Calculated properties

Q: What does r2SCAN give for a randomly mixed alloy of Ag0.083Ga1.917O3 [C2/m]?
A: The average volume per atom is 11 Å^3/atom.

Q: What does HSE06 give for Ge substituting for Ga paired with O substituting for N in wurtzite gallium mononitride?
A: The binding energy (Ge_Ga^+ + O_N^+ -> (Ge_Ga–O_N)^2+, isolated defects minus complex) is -0.85 eV and the binding energy (Ge_Ga^+ + O_N^+ + 2 e⁻ -> (Ge_Ga–O_N)^0, isolated defects minus complex) is 0.32 eV.

Q: What does r2SCAN give for 2H-strontium nickelate?
A: The average volume per atom is 12 Å^3/atom.

Task: estimate the r2SCAN+rVV10 with HSE06 band edges result for Cl substituting for O in germanous oxide [Pca21] (remark: further charges may be stable).
Answer: ZPL (h⁺ capture at q = -1) 1.59 eV, reorganization energy for hole capture by the q = -1 defect 0.72 eV, average phonon energy for hole capture in charge state -1 30 meV, classical barrier for nonradiative hole capture in charge state -1 0.26 eV, Eem (radiative h⁺ capture, initial charge -1) 0.86 eV and luminescence band width at 300 K for capture of a hole by the defect with charge -1 0.48 eV

Task: estimate the r2SCAN result for the (10-10) surface of La4Ge3S12 [R3c] (ending in S over Ge, from the bulk band edges).
Answer: electron affinity (EA) 3.9 eV

Q: What does r2SCAN give for the (111) surface of AlCr5Se8 [F-43m] (Cr-terminated, with 4 Se beneath)?
A: The work function Φ is 6.1 eV.

Q: What does r2SCAN+rVV10 with HSE06 band edges give for Li on Be's site in alpha-BeCl2 [Ibam] (remark: further charges may be stable)?
A: The number of unpaired spins in charge state 0 is 1 and the number of unpaired spins in charge state -1 is 0.00.

Task: estimate the HSE06 result for F on Se's site in BiRuSe [P21/c].
Answer: (-/+) defect level above the top of the valence band 0.53 eV and (-/+) defect level below the bottom of the conduction band 0.41 eV

Q: What does r2SCAN give for the (10-10) surface of BaPt3Au2 [P6/mmm] (Au-terminated, with 2 Pt beneath)?
A: The work function Φ is 5.4 eV.

Task: estimate the r2SCAN result for Mg migration by the vacancy mechanism in Rh [Fm-3m] (fcc, on Rh's site, paired with a vacancy of Rh).
Answer: migration barrier for 3D percolation 1.90 eV, highest TS energy among impurity hops 0.67 eV, diffusion activation energy Q 3.69 eV, vacancy formation energy 1.81 eV and solute-vacancy binding energy (positive = attractive) 0.01 eV

Task: estimate the r2SCAN with HSE06 band edges result for N vacancy in Ba3Ca2Si2N6 [C2/c] (site 8f at 0.06 0.45 0.37).
Answer: (2+/3+) defect level above the top of the valence band 0.40 eV, (2+/3+) defect level below the bottom of the conduction band 2.24 eV, (+/2+) defect level above the top of the valence band 0.91 eV, (+/2+) defect level below the bottom of the conduction band 1.72 eV, (0/+) defect level above the top of the valence band 2.36 eV and (0/+) defect level below the bottom of the conduction band 0.28 eV

Task: estimate the r2SCAN result for a neutral As vacancy in Zn2SnGeAs4 [I-4] (As-rich).
Answer: unrelaxed defect formation energy 2.81 eV

Q: What does HSE06 give for the (100) surface of Nb2Pd3S8 [Pbam] (S-terminated, with Pd, S, S, Nb and S beneath, from the bulk band edges)?
A: The IP is 6.0 eV.

Q: What does r2SCAN give for the (101) surface of Sc2Mg2CuAgAu2 [P-4m2] (terminated by 2 Mg, with 2 Au beneath)?
A: The work function Φ is 3.5 eV.

Q: What does r2SCAN+rVV10 give for the (001) surface of chalcopyrite silver indium ditelluride (terminated by half a layer of Te, with AgIn beneath)?
A: The mean tensile surface stress (τ11 + τ22)/2 is 0.5 N/m.

Task: estimate the HSE06 result for the (102) surface of boron trisulfide [P21/c] (B2S3-terminated, with B2S3 beneath, from the bulk band edges).
Answer: electron affinity (EA) 4.0 eV